Simulation summary

Q: What does r2SCAN+rVV10 give for a surface Hf atom (bonded to 6 O, and to O of the adsorbate; 1.6 Å below the adsorbate-free surface's top heavy atom; one of 3 alike) beside intact adsorbed Mo(CO)6 on hydroxylated (-111) face of monoclinic-phase HfO2 bearing 2.3 terminal and 2.3 bridging OH groups per square nanometer (areal coverage of 0.76 per square nanometer) (remark: a bond of the surface opens)?
A: The shortest Hf–O bond length is 2.06 Å, the longest Hf–O bond is 2.29 Å and the Hf–O bond length to the adsorbate is 2.22 Å.

Q: What does PBEsol on HSE06 geometries give for a complex of a vacancy on the oxygen sublattice and fluorine replacing oxygen in HfZrO4 in Pc (polar orthorhombic phase, Hf and Zr in alternate (001) planes, charge 0, spin 1/2, on the O site with 2 Hf and 1 Zr at a mean 2.11 Å and the O site with 2 Hf and 2 Zr at a mean 2.19 Å, about C1 symmetry, nucleus: Hf with 6 O at 2.07 to 2.38 Å, 3.27 Å from the atom with the most spin) (remark: hardly checked against measurements for such a metal; the orbital term is left out, and may be large; the isotropic part lacks core polarization)?
A: The isotropic hyperfine coupling constant of ¹⁷⁷Hf is 2.60 MHz and the axial hyperfine constant b of hafnium-177 with A∥ = a + 2b is 3.75 MHz.